[r2SCAN] a Σ13(320) grain boundary in Cu: grain boundary energy = 0.85 J/m², grain boundary expansion = 0.282 Å, RA = 0.121 fΩ m²
[LDA (Quantum ESPRESSO, on a learned potential's structure, grain ang: 14, mesh ang: 45, relaxed ang: 9)] a Σ19(116) grain boundary in Mo, second form: grain boundary energy = 2.146 J/m²
[PET-MAD (a learned potential)] Ru (21-30) grain boundary: grain boundary energy = 1.505 J/m², grain boundary expansion = 0.228 Å